{"compound": "CoNi7", "space_group": "Fm-3m, no. 225", "system": "-1.5% (001) biaxial strain", "method": "LDA", "density of states within about 0.2 eV of the Fermi energy [states/eV per atom]": 1.514, "spin polarization near the Fermi level [%]": -79.16, "largest on-site spin moment [μB]": 1.590, "strain energy [meV per atom]": 4.980, "average in-plane normal stress (+ tensile, − compressive) [GPa]": -5.491}
{"compound": "Lu2Cr2C3", "space_group": "C2/m, no. 12", "system": "+1.6% (100) biaxial strain", "method": "r²SCAN", "remark": "doubtful: the average over energy may be far from the value at the Fermi level itself, and can even change the other way", "density of states within about 0.2 eV of the Fermi energy [states/eV per atom]": 0.589}
{"compound": "Ga5N2As3", "space_group": "R3m, no. 160", "system": "at the lattice parameters of Ga5N2P3", "method": "r²SCAN", "density of states within about 0.2 eV of the Fermi energy [states/eV per atom]": 0.056}
{"compound": "PdAu2", "space_group": "C2/m, no. 12", "system": "[010] axis strained uniaxially by -1.2%", "method": "TM", "density of states within about 0.2 eV of the Fermi energy [states/eV per atom]": 0.361}
{"compound": "LiSe8", "space_group": "Cm, no. 8", "method": "HSE", "remark": "doubtful: the average over energy may be far from the value at the Fermi level itself, and can even change the other way", "density of states within about 0.2 eV of the Fermi energy [states/eV per atom]": 0.175}
{"compound": "ScFeC2", "space_group": "Amm2, no. 38", "system": "+0.8% (001) biaxial strain", "method": "LDA", "density of states within about 0.2 eV of the Fermi energy [states/eV per atom]": 0.614, "average Fermi velocity [10⁵ m/s]": 2.272, "spin polarization near the Fermi level [%]": -20.81, "largest on-site spin moment [μB]": 0.603, "MCA energy (positive for easy-axis anisotropy) [meV per atom]": -0.003, "MCA energy density (+ easy axis, − easy plane) [MJ/m³]": -0.045}
{"compound": "Ag2Cu3CoSn2", "space_group": "Pm, no. 6", "system": "pressurized to 8 GPa", "method": "WC", "density of states within about 0.2 eV of the Fermi energy [states/eV per atom]": 0.483}
{"compound": "W2MoCo3", "space_group": "Pmm2, no. 25", "system": "pressurized to 3 GPa", "method": "rev-vdW-DF2", "density of states within about 0.2 eV of the Fermi energy [states/eV per atom]": 1.151}
{"compound": "MnFeCo3Ni3", "space_group": "P4mm, no. 99", "system": "+1.2% (001) biaxial strain", "method": "SCAN", "density of states within about 0.2 eV of the Fermi energy [states/eV per atom]": 0.643, "spin polarization near the Fermi level [%]": -55.01, "largest on-site spin moment [μB]": 3.396}
{"compound": "HfTi5C4", "space_group": "P3m1, no. 156", "system": "pressurized to 8 GPa", "method": "HSE", "density of states within about 0.2 eV of the Fermi energy [states/eV per atom]": 0.202}
{"compound": "MgAu2Ga", "space_group": "P63/mmc, no. 194", "system": "+1% (11-20) biaxial strain", "method": "WC", "density of states within about 0.2 eV of the Fermi energy [states/eV per atom]": 0.218, "strain energy [meV per atom]": 1.592, "average in-plane normal stress (+ tensile, − compressive) [GPa]": 1.493}
{"compound": "Ag6Sn", "space_group": "R-3m, no. 166", "method": "GGA-PBEsol", "density of states within about 0.2 eV of the Fermi energy [states/eV per atom]": 0.265}
{"compound": "Ir2Ge3", "space_group": "C2/c, no. 15", "system": "at the lattice parameters of Co2Ge3", "method": "optB88-vdW", "density of states within about 0.2 eV of the Fermi energy [states/eV per atom]": 0.270}
{"compound": "MnRu2In3", "space_group": "P4/mmm, no. 123", "method": "r²SCAN", "density of states within about 0.2 eV of the Fermi energy [states/eV per atom]": 0.416, "spin polarization near the Fermi level [%]": -27.82, "G_VRH [GPa]": 67.17, "Hill Young's modulus EH [GPa]": 172.5, "stiffness matrix element C11 [GPa]": 190.6, "stiffness matrix element C12 [GPa]": 105.7}
{"compound": "Co4Pd3Ni3", "space_group": "P3m1", "method": "rVV10", "density of states within about 0.2 eV of the Fermi energy [states/eV per atom]": 1.197, "spin polarization near the Fermi level [%]": -69.50, "largest on-site spin moment [μB]": 1.840}
{"compound": "Zr5Zn4Al", "space_group": "P4/mmm, no. 123", "method": "r2SCAN+SOC", "density of states within about 0.2 eV of the Fermi energy [states/eV per atom]": 0.526}